Simulation summary

crystal & system & method & remark & result \\
\hline
step cyclo[CH(SiI)CHCHCHCH]* → cyclo[CH(Si)CHCHCHCH]* + I* on silicon-terminated HfSi(210) (axes b < c < a) & - & RPBE//rev-vdW-DF2 & - & forward barrier E$_a$,fwd, referenced to the adsorbed reactant 0.26 eV \\
the reaction cyclo[C(CH3)(O)CHCCCH]* → CH3C(O)CHCCCH* on Rh(100) & - & RPBE//rev-vdW-DF2 & - & forward barrier E$_a$,fwd, referenced to the adsorbed reactant 0.98 eV \\
reaction Ti(N(CH3)2)Cl* → Ti(N(CH3)2)* + Cl* on Si/Ti-terminated C54-TiSi2(131) (axes a < b < c) & - & r²SCAN+rVV10//rev-vdW-DF2 & the same calculation in rev-vdW-DF2 missed its lab check; the saddle has no imaginary mode on a rigid slab & forward barrier E$_a$,fwd, referenced to the adsorbed reactant 1.42 eV \\
step Al(N,N'-dimethylacetamidinate)(CH$_3$)$_2$* → Al(CH$_3$)$_2$* + N,N'-dimethylacetamidinate* on Al-terminated NiAl(100) & Me-amd: N,N'-dimethylacetamidinate & RPBE//rev-vdW-DF2 & the barrier may be far too high, as the path may not begin at the reactant's lowest pose & forward barrier E$_a$,fwd, referenced to the adsorbed reactant 0.31 eV; apparent activation energy relative to the gas-phase reactant -0.73 eV \\
surface reaction RuO$_4$* → RuO$_3$* + O* on the (110) face of CsCl-type RuSi with mixed Ru–Si termination and 16.5 preadsorbed Ru per nm² & lateral cell area: 0.97 nm² & RPBE//rev-vdW-DF2 & the surface itself rearranges; it may split as it lands; the program warned about an electronic state & forward barrier E$_a$,fwd, referenced to the adsorbed reactant 0.05 eV \\
reaction SiH3N(CH3)2* → N(CH3)2* + SiH3* on Si-terminated IrSi(011) (axes b < a < c) precovered with 3.8 N(CH3)2 per nm² & lateral cell area: 1.57 nm² & RPBE//rev-vdW-DF2 & the layer rearranges into a higher form than its reference, and a lower one may exist; it may split as it lands; only an estimate, as no saddle converged; the reactant is unbound in this method, so this means little & forward barrier E$_a$,fwd, referenced to the adsorbed reactant 0.22 eV \\
the reaction SiH3N(CH3)2* → N(CH3)2* + SiH3* on Ni-terminated δ-Ni2Si(100) (axes b < a < c) precovered with 2.9 PF3 per nm² & 1.05 nm² cell & rev-vdW-DF2 & this method missed its lab check on clean surfaces' barriers; the layer rearranges into a higher form than its reference, and a lower one may exist; an adsorbed state may be short-lived; it may split as it lands & forward barrier E$_a$,fwd, referenced to the adsorbed reactant 0.76 eV \\
the reaction Ru(chd)(CO)3* → Ru(cyclo[CH2CHCHCHCHCH])(CO)3* + H* on Al-terminated RuAl(100) precovered with 1.9 CH3CH(CH2)CH3 per nm² & 1.61 nm² cell, chd: 1,3-cyclohexadiene & rev-vdW-DF2 & this method missed its lab check on clean surfaces' barriers & forward barrier E$_a$,fwd, referenced to the adsorbed reactant 1.17 eV \\
decomposition SiH$_3$CH$_3$* → CH$_3$* + SiH$_3$* on MoSi$_2$(110) (tetragonal, Mo/Si-terminated) & - & optB88-vdW//rev-vdW-DF2 & the same calculation in rev-vdW-DF2 missed its lab check & forward barrier E$_a$,fwd, referenced to the adsorbed reactant 1.12 eV; apparent activation energy relative to the gas-phase reactant -0.10 eV \\
the reaction Si2Cl6* → SiCl2SiCl3* + Cl* on Si-terminated NbSi2(10-12) precovered with 5.2 Br per nm² & 1.53 nm² cell & optB88-vdW//rev-vdW-DF2 & the same calculation in rev-vdW-DF2 missed its lab check on clean surfaces' barriers; the surface itself rearranges; DFT didn't follow the whole path & forward barrier E$_a$,fwd, referenced to the adsorbed reactant 0.97 eV \\
Si$_2$Cl$_6$* → 2 SiCl$_3$* reaction on the mixed cobalt/silicon-terminated CoSi(100) carrying 3.4 CO nm⁻² & lateral cell area: 1.17 nm² & rev-vdW-DF2 & this method missed its lab check on clean surfaces' barriers; only an estimate, as no saddle converged & forward barrier E$_a$,fwd, referenced to the adsorbed reactant 0.84 eV; transition-state energy relative to that on the clean surface, both referenced to the gas phase 1.23 eV \\
CuI* dissociation step to Cu* + I* on θ-phase CuAl$_2$(001), Al termination, 21.9 Cu per nm² precoverage & lateral cell area: 1.46 nm² & rev-vdW-DF2 & this method missed its lab check on clean surfaces' barriers; the surface itself rearranges; the layer rearranges into a lower form than its reference; an adsorbed state may be short-lived; it may split as it lands; the layer has a lower arrangement that the search missed; the barrier may be far too high, as the path may not begin at the reactant's lowest pose; counts from the reactant's rearranged layer; the top may be too high, as its layer is in a higher form than the reactant's; the layer is metastable; the top lies below the separated reactants or products & forward barrier E$_a$,fwd, referenced to the adsorbed reactant 0.49 eV \\
reaction TiCl4* → TiCl3* + Cl* on Al-terminated γ-TiAl(110) precovered with 3.7 CH3CH(CH2)CH3 per nm² & lateral cell area: 1.37 nm² & rev-vdW-DF2 & this method missed its lab check on clean surfaces' barriers; the layer rearranges into a higher form than its reference, and a lower one may exist; the barrier may be too high, as the path starts above the reactants' lowest state; the surface itself rearranges; may include a further rebuilding of the surface & forward barrier E$_a$,fwd, referenced to the adsorbed reactant 0.38 eV \\
the reaction NH3* → NH2* + H* on Ir(211) precovered with 1.8 CH2CHCH2 per nm² & 1.09 nm² cell & optB88-vdW//rev-vdW-DF2 & the same calculation in rev-vdW-DF2 missed its lab check on clean surfaces' barriers & forward barrier E$_a$,fwd, referenced to the adsorbed reactant 0.95 eV; activation barrier for the back reaction starting from separately adsorbed products 1.62 eV; transition-state energy relative to that on the clean surface, both referenced to the gas phase 0.28 eV \\
Mo(NH$_3$)I$_3$* dissociation to Mo(NH$_2$)I$_3$* and H* on the Mo/N termination of β-Mo$_2$N(001) & - & r²SCAN+rVV10//rev-vdW-DF2 & the same calculation in rev-vdW-DF2 missed its lab check; may include the slab's own magnetism; close to its periodic image, so may depend on the cell's size; only an estimate, as no saddle converged & forward barrier E$_a$,fwd, referenced to the adsorbed reactant 0.54 eV \\
dissociation of adsorbed Si$_2$H$_6$ into 2 adsorbed SiH$_3$ on the Si-terminated TaSi$_2$(10-12) surface precovered with 9.2 Cl per nm² & lateral cell area: 1.53 nm² & RPBE//rev-vdW-DF2 & the surface itself rearranges; the layer rearranges into a lower form than its reference; it may split as it lands; the layer has a lower arrangement that the search missed; counts from the reactant's rearranged layer; the top may be too high, as its layer is in a higher form than the reactant's; may include a further rebuilding of the surface; the layer is metastable; only an estimate, as no saddle converged; the reactant is unbound in this method, so this means little & forward barrier E$_a$,fwd, referenced to the adsorbed reactant 3.73 eV \\
the reaction CH3OH* → CH2OH* + H* on Mo(321) precovered with 1.2 PhEt per nm² & 1.67 nm² cell, PhEt: ethylbenzene & rev-vdW-DF2 & this method missed its lab check on clean surfaces' barriers & forward barrier E$_a$,fwd, referenced to the adsorbed reactant 0.68 eV; activation barrier for the back reaction starting from separately adsorbed products 1.35 eV \\
Al(CH$_3$)F(a) → AlF(a) + CH$_3$(a) on the platinum (111) surface & - & r²SCAN+rVV10//rev-vdW-DF2 & the same calculation in rev-vdW-DF2 missed its lab check; a bond is so stretched that an adsorbate may be little more than its pieces & forward barrier E$_a$,fwd, referenced to the adsorbed reactant 0.01 eV \\
reaction Ru(C2H5)Cp(CO)2* → Ru(C2H4)Cp(CO)2* + H* on Ru(10-15) precovered with 11.8 H per nm² & lateral cell area: 1.69 nm² & RPBE//rev-vdW-DF2 & the barrier may be too high, as the path starts above the reactants' lowest state; the reactant is unbound in this method, so this means little & forward barrier E$_a$,fwd, referenced to the adsorbed reactant 1.50 eV \\
SiH$_2$I$_2$* → SiH$_2$I* + I* on Ni/Si-terminated NiSi(111) with 1.9 EtCp/nm² preadsorbed & lateral cell area: 1.54 nm² & RPBE//rev-vdW-DF2 & the reactant is unbound in this method, so this means little & forward barrier E$_a$,fwd, referenced to the adsorbed reactant 0.00 eV \\
SiH$_3$CH$_3$* dissociation into SiH$_2$CH$_3$* and H* on the Si-terminated (112) surface of tetragonal WSi$_2$ with 8.0 preadsorbed Cl atoms per nm² & lateral cell area: 1.24 nm² & optB88-vdW//rev-vdW-DF2 & the same calculation in rev-vdW-DF2 missed its lab check on clean surfaces' barriers; the surface itself rearranges; the layer rearranges into a lower form than its reference; the layer has a lower arrangement that the search missed; counts from the reactant's rearranged layer; the top may be too high, as its layer is in a higher form than the reactant's; may include a further rebuilding of the surface & forward barrier E$_a$,fwd, referenced to the adsorbed reactant 1.90 eV \\
reaction Hf(cyclo[CCHCHCHCH])(NH)Cl* → Hf(cyclo[CCHCHCHCH])Cl* + NH* on Hf/N-terminated HfN(100) & - & rev-vdW-DF2 & this method missed its lab check & forward barrier E$_a$,fwd, referenced to the adsorbed reactant 2.14 eV \\
reaction SiBrCl$_2$* → SiBrCl* + Cl* on Si-terminated ZrSi$_2$(021) (axes c < a < b) & - & RPBE//rev-vdW-DF2 & the barrier may be too low, as DFT didn't follow the whole path & forward barrier E$_a$,fwd, referenced to the adsorbed reactant 0.42 eV \\
the reaction AlCl3* → AlCl2* + Cl* on Ni(111) & - & rev-vdW-DF2 & this method missed its lab check; it probably has a faster way to split; DFT didn't follow the whole path & forward barrier E$_a$,fwd, referenced to the adsorbed reactant 0.01 eV; apparent activation energy relative to the gas-phase reactant -1.81 eV \\
reaction SiN(C(CH3)(NCH(CH3)2))(CH(CH3)2)* → iPr-amd* + Si* on Co/Si-terminated CoSi2(110) & iPr-amd: N,N'-diisopropylacetamidinate & optB88-vdW//rev-vdW-DF2 & the same calculation in rev-vdW-DF2 missed its lab check & forward barrier E$_a$,fwd, referenced to the adsorbed reactant 0.93 eV \\
AlHBr$_2$* dissociation to AlHBr* + Br* on the (110) face of Al-terminated D0₂₃ (ZrAl3-type) ZrAl$_3$ & - & rev-vdW-DF2 & this method missed its lab check & forward barrier E$_a$,fwd, referenced to the adsorbed reactant 0.24 eV; apparent activation energy relative to the gas-phase reactant -2.10 eV \\
Mo(PF$_3$)* → Mo* + PF$_3$* on the Si-terminated (110) surface of Mo$_5$Si$_3$ & - & r²SCAN+rVV10//rev-vdW-DF2 & the same calculation in rev-vdW-DF2 missed its lab check; a ligand is bound by another atom than usual & forward barrier E$_a$,fwd, referenced to the adsorbed reactant 1.28 eV \\
reaction Ni(dmap)2* → Ni(CH3N(CH3)CH2C(CH3)O)(dmap)* + H* on Al-terminated Ni2Al3(10-11) & dmap: 1-dimethylamino-2-propoxide & optB88-vdW//rev-vdW-DF2 & the same calculation in rev-vdW-DF2 missed its lab check & forward barrier E$_a$,fwd, referenced to the adsorbed reactant 1.41 eV; apparent activation energy relative to the gas-phase reactant -4.19 eV \\
reaction Ti(CH3)2Cp2* → Ti(CH3)Cp2* + CH3* on Si/Ti-terminated Ti5Si3(0001) & - & rev-vdW-DF2 & this method missed its lab check; the program warned about an electronic state & forward barrier E$_a$,fwd, referenced to the adsorbed reactant 0.79 eV; apparent activation energy relative to the gas-phase reactant -1.02 eV \\
reaction Rh(Cp)* → Rh(cyclo[CCHCHCHCH])* + H* on Al/Rh-terminated RhAl(110) precovered with 2.0 Al(CH3) per nm² & lateral cell area: 1.01 nm² & rev-vdW-DF2 & this method missed its lab check on clean surfaces' barriers & forward barrier E$_a$,fwd, referenced to the adsorbed reactant 1.11 eV; transition-state energy relative to that on the clean surface, both referenced to the gas phase -1.17 eV \\
reaction SiHCl3* → SiCl3* + H* on Si-terminated MnP-type RhSi(011) (axes b < a < c) precovered with 3.8 PF3 per nm² & lateral cell area: 1.58 nm² & RPBE//rev-vdW-DF2 & the reactant is unbound in this method, so this means little & forward barrier E$_a$,fwd, referenced to the adsorbed reactant 1.14 eV \\
reaction Pt(CH3)2(CO)2* → Pt(CH3)2(CO)* + CO* on Si-terminated PtSi(011) (axes b < a < c) precovered with 15.8 Si per nm² & lateral cell area: 1.58 nm² & optB88-vdW//rev-vdW-DF2 & the same calculation in rev-vdW-DF2 missed its lab check on clean surfaces' barriers; the surface itself rearranges; the search may have missed a lower arrangement of the layer & forward barrier E$_a$,fwd, referenced to the adsorbed reactant 0.49 eV; apparent activation energy relative to the gas-phase reactant -0.84 eV; transition-state energy relative to that on the clean surface, both referenced to the gas phase -0.01 eV \\